DFT results

ωB97M-V/SMD//B3LYP-D4 with 12 explicit outer waters run on reaction [SnCl(OH)5]²⁻ + Cl⁻ + H⁺ ⇌ [SnCl2(OH)4]²⁻ + H2O in aqueous solution (remark: not checked against measurements, and ωB97M-V/SMD's mean absolute error on binding constants is 1.8 log units) finished: decimal logarithm of the equilibrium constant K at 25 °C = 3.3, standard Gibbs free energy change for the reaction at 25 °C = -18.7 kJ mol⁻¹
ωB97M-V/SMD//B3LYP-D4 with 12 explicit outer waters run on the aqueous equilibrium [Sb(OH)3] + C6H8O7 ⇌ [Sb(C6H6O7)(OH)(H2O)] + H2O, ligand, in any protonation state: citrate (remark: not checked against measurements, and ωB97M-V/SMD's mean absolute error on binding constants is 1.8 log units) finished: decimal logarithm of the equilibrium constant K at 25 °C = 5.8, standard Gibbs free energy change for the reaction at 25 °C = -32.9 kJ mol⁻¹
r2SCAN-D4/SMD//B3LYP-D4 with no outer waters run on ligand exchange [WO2(OH)2(H2O)2] + C2H5NO2 → [WO2(C2H4NO2)(OH)(H2O)] + 2 H2O in water, ligand, in any protonation state: glycinate (remark: not checked against measurements, and ωB97M-V/SMD's mean absolute error on binding constants is 8.1 log units) finished: decimal logarithm of the equilibrium constant K at 25 °C = 2.7
ωB97M-V/C-PCM//B3LYP-D4 with no outer waters run on aqueous-phase ligand exchange between [Si(OH)4] and C2H5NO2 yielding [Si(C2H4NO2)(OH)3] + H2O, ligand, in any protonation state: acetohydroxamate (remark: not checked against measurements, and ωB97M-V/SMD's mean absolute error on binding constants is 8.1 log units) finished: decimal logarithm of the equilibrium constant K at 25 °C = -2.2
r2SCAN-D4/SMD//B3LYP-D4 with 12 explicit outer waters run on the aqueous equilibrium [Ge(H3SiO4)(OH)3] + H4SiO4 ⇌ [Ge(H3SiO4)2(OH)2] + H2O, ligand, in any protonation state: silicate (remark: not checked against measurements, and ωB97M-V/SMD's mean absolute error on binding constants is 1.8 log units) finished: decimal logarithm of the equilibrium constant K at 25 °C = -2.8
r2SCAN-D4/SMD//B3LYP-D4 with 12 explicit outer waters run on reaction [TaO(OH)3(H2O)2] + C2F3O2⁻ + H⁺ ⇌ [Ta(C2F3O2)(OH)4(H2O)] + H2O in aqueous solution, ligand, in any protonation state: trifluoroacetate (remark: not checked against measurements, and ωB97M-V/SMD's mean absolute error on binding constants is 1.8 log units) finished: decimal logarithm of the equilibrium constant K at 25 °C = 3.1
PBE0-D3(BJ)/SMD//B3LYP-D4 with 12 explicit outer waters run on reaction of [TaF2(OH)4]⁻ with HF in water to give [TaOF3(OH)(H2O)]⁻ and H2O (remark: not checked against measurements, and ωB97M-V/SMD's mean absolute error on binding constants is 1.8 log units) finished: decimal logarithm of the equilibrium constant K at 25 °C = 7.3
r2SCAN-D4/SMD//B3LYP-D4 with 12 explicit outer waters run on aqueous equilibrium [MoO3(OH)]⁻ + C2H2O4 ⇌ [MoO2(C2O4)(OH)(H2O)]⁻, ligand, in any protonation state: oxalate (remark: not checked against measurements, and ωB97M-V/SMD's mean absolute error on binding constants is 1.8 log units) finished: decimal logarithm of the equilibrium constant K at 25 °C = 4.7
LC-ωPBE-D3(BJ)/SMD//B3LYP-D4 with no outer waters and a literature proton hydration energy run on reaction [Ti(OH)4(H2O)2] + H2NSO3⁻ + H⁺ ⇌ [Ti(H2NSO3)(OH)3(H2O)2] + H2O in aqueous solution, ligand, in any protonation state: sulfamate (remark: not checked against measurements, and ωB97M-V/SMD's mean absolute error on binding constants is 8.1 log units) finished: decimal logarithm of the equilibrium constant K at 25 °C = 5.3
LC-ωPBE-D3(BJ)/SMD//B3LYP-D4 with no outer waters run on aqueous-phase ligand exchange between [MoO2(C2H4NO2)(OH)(H2O)] and C2H5NO2 yielding [MoO2(C2H4NO2)(C2H5NO2)(OH)] + H2O, ligand, in any protonation state: glycinate (remark: not checked against measurements, and ωB97M-V/SMD's mean absolute error on binding constants is 8.1 log units) finished: decimal logarithm of the equilibrium constant K at 25 °C = 3.9
LC-ωPBE-D3(BJ)/SMD//B3LYP-D4 with no outer waters and a literature proton hydration energy run on the aqueous equilibrium [Ge(OH)4] + Cl⁻ + H⁺ ⇌ [GeCl(OH)3] + H2O (remark: not checked against measurements, and ωB97M-V/SMD's mean absolute error on binding constants is 8.1 log units) finished: decimal logarithm of the equilibrium constant K at 25 °C = 6.1
ωB97M-V/SMD//B3LYP-D4 with no outer waters run on the aqueous equilibrium [WO3(OH)]⁻ + HF + H2O ⇌ [WO2F(OH)2(H2O)]⁻ (remark: not checked against measurements, and ωB97M-V/SMD's mean absolute error on binding constants is 8.1 log units) finished: decimal logarithm of the equilibrium constant K at 25 °C = 5.6, standard Gibbs free energy change for the reaction at 25 °C = -32.1 kJ mol⁻¹
ωB97M-V/SMD//B3LYP-D4 with 12 explicit outer waters plus a DLPNO-CCSD(T) correction found without them run on reaction of [WOF4(OH)]⁻ with HF in water to give [WOF5]⁻ and H2O (remark: not checked against measurements, and ωB97M-V/SMD's mean absolute error on binding constants is 1.8 log units) finished: decimal logarithm of the equilibrium constant K at 25 °C = 0.1
PBE0-D3(BJ)/SMD//B3LYP-D4 with no outer waters run on aqueous-phase ligand exchange between [Si(C2H3O2)(OH)3] and C2H4O2 yielding [Si(C2H3O2)2(OH)2] + H2O, ligand, in any protonation state: acetate (remark: not checked against measurements, and ωB97M-V/SMD's mean absolute error on binding constants is 8.1 log units) finished: decimal logarithm of the equilibrium constant K at 25 °C = -5.1
ωB97M-V/SMD//B3LYP-D4 with 12 explicit outer waters run on the aqueous equilibrium [Hf(OH)4(H2O)2] + C3H7NO2 ⇌ [Hf(C3H6NO2)(OH)3(H2O)] + 2 H2O, ligand, in any protonation state: L-alaninate (remark: not checked against measurements, and ωB97M-V/SMD's mean absolute error on binding constants is 1.8 log units) finished: decimal logarithm of the equilibrium constant K at 25 °C = 1.4, standard Gibbs free energy change for the reaction at 25 °C = -7.8 kJ mol⁻¹
ωB97M-V/SMD//B3LYP-D4 with 12 explicit outer waters run on aqueous equilibrium [B(OH)4]⁻ + C2H2O4 ⇌ [B(C2O4)(OH)2]⁻ + 2 H2O, ligand, in any protonation state: oxalate (remark: not checked against measurements, and ωB97M-V/SMD's mean absolute error on binding constants is 1.8 log units) finished: decimal logarithm of the equilibrium constant K at 25 °C = 8.1, standard Gibbs free energy change for the reaction at 25 °C = -46.5 kJ mol⁻¹